With RPBE//r²SCAN+rVV10, we obtain for the reaction Ga(NH2)3* → Ga vacancy + Ga(NH2)3(g) at a top Ga atom (originally bonded to 3 F and 2 O) on fluorinated β-Ga2O3(010), with 11.6 F per nm² (1.37 nm² cell) (remark: not checked against measurements; a state may be metastable; the surface is metastable, as it has a lower form) an energy to desorb the etch product of 3.33 eV. With r2SCAN, we obtain for an In atom (bonded to 7 O; to 6 O without the defect; 2.58 Å from the defect) at interstitial H (charge +1; as a hydroxyl; nearest metals Zn at 2.3 Å, Ga at 2.4 Å, In at 2.6 Å, Ga at 3.0 Å and In at 3.0 Å) in amorphous indium gallium zinc oxide with an atomic ratio of In:Ga:Zn = 3:2:1 (remark: such values missed their lab check, which had only other elements; a learned potential made the glass; the sign means little, as η is near 1) a ¹¹⁵In nuclear quadrupole coupling constant (C_Q) of -69 MHz and a quadrupolar asymmetry parameter η_Q of 0.91. With RPBE//rev-vdW-DF2, we obtain for Al(CH3)3(ads) → Al(CH3)2(ads) + CH3(ads) on iPr-dad-precovered Al/Ni-terminated NiAl(110) (1.2 iPr-dad per nm²) (1.64 nm² cell, iPr-dad: 1,4-diisopropyl-1,4-diazabutadiene) (remark: this method puts whole depositions too far uphill) a reaction energy with each species adsorbed separately of -0.04 eV. With RPBE on r²SCAN geometries, we obtain for Hf migration by the vacancy mechanism in RuSi (space group Pm-3m) (on Si's site, paired with a vacancy of Si) (remark: not checked against measurements; activation energies built on it missed their lab check) a 3D migration barrier of 3.60 eV and a highest transition-state energy among the impurity hops, referenced to the ground-state impurity–vacancy complex of 3.60 eV. Calculations on a surface Ga atom (bonded to H and 3 N; 0.2 Å above the adsorbate-free surface's top heavy atom) beside the adsorbed product of the step H2 → H* + H* (H2 dissociates at a bond to H) on bare GaN(10-10) (coverage 1.01 per nm²) with PBEsol ΔSCF on r²SCAN+rVV10 geometries (remark: its lab check passed, but had no case like this; its calibration, in a metal, may not carry over; the product may have lower forms) yield a Ga 2p3/2 binding energy (referenced to the vacuum level of the adsorbate-free surface, calibrated to one measured line) of 1121.75 eV. With r²SCAN+rVV10, we obtain for a free-standing Hf0.5Zr0.5O2 slab (parent phase: polar orthorhombic Pca21, orientation: (101), cation layers: 12) (polar axis c, Hf and Zr in alternate planes, with 3 H2O taken up on each face and 1 × (H⁺ taken off on the positive face and H⁺ added on the negative face) per 37 Å² cell) (remark: not checked against measurements; the bare film is only metastable) an E_ads(H2O) per cell vs. the bare slab (negative = favourable) of -11.084 eV. Calculations on one impact of a neutral 50 eV Ar atom on rearranged form of bare β-Si3N4(0001) (incident along the normal, aimed at a point 0.1 Å from the middle of the widest gap between the top atoms, on a line that passes 0.24 Å from N 1.7 Å below the top and 1.54 Å from Si 1.9 Å below the top, slab at 0 K, at the moment of the greatest force on the projectile) with r²SCAN molecular dynamics (remark: the slab is thin for this impact; one trajectory, not a mean) yield a projectile depth coordinate measured from the host's highest atom (positive into the solid) of 0.27 Å. With r²SCAN+rVV10//rev-vdW-DF2, we obtain for CH3CH adsorbed on Rh(100) (remark: the same calculation in rev-vdW-DF2 missed its lab check) an E_f (vs. CH4(g), H2(g)) of 1.01 eV. With HSE06 on r²SCAN geometries, we obtain for indium interstitial in amorphous HfO2 (charge +3, mean over cells) (remark: not checked against measurements; a learned potential made the glass; a lower path may be missing) a diffusion barrier for 10 Å of travel starting at the global-minimum site of 3.73 eV. With TASK on r²SCAN+rVV10 geometries, we obtain for a shorted capacitor of polar (Pca21) ZrO2 (001) between W(110) electrodes (8 cation planes thick, bcc W strained to fit the film, abrupt single-domain model, polarization counted from cubic fluorite, with 1 O added for each outermost cation at its top interface, polarized toward the top interface) (remark: not checked against measurements) a Φ_n(top interface) − Φ_n(stoichiometric top interface) of -0.66 eV. With PBEsol on HSE06 geometries, we obtain for Mg on Hf's site next to Ta on Hf's site in HfO2 (space group Pca21) (charge 0, spin 1/2, about C1 symmetry, nucleus: Hf with 7 O at 2.02 to 2.26 Å, 2.24 Å from the atom with the most spin) (remark: this charge is never the stable one; the electron may be partly the host's own) a spin density integrated over the atom's Voronoi cell of -0.008 electrons. Calculations on hydrolytic Ge–N bond cleavage with H3O⁺ in acidic aqueous solution (oxidised germanium nitride surface modelled as a GeF3-NHGe(OH)3 cluster) (3 further explicit waters, etchant at 1 mol/L, associative path) with ωB97M-V/SMD//B3LYP-D4 (remark: this method missed its lab check; probably too high, as the hydronium must stay beside the bond) yield a gas-phase ΔE_el part of the activation Gibbs energy at 25 °C of 77.8 kJ/mol, a continuum solvation contribution to the Gibbs energy of activation at 25 °C of -19.8 kJ/mol, a ZPE part of the Gibbs barrier (25 °C) of -3.6 kJ/mol, a thermal contribution to the activation enthalpy (excluding zero-point energy) at 25 °C of -1.2 kJ/mol and an activation entropy term −TΔS‡ at 25 °C of 1.7 kJ/mol.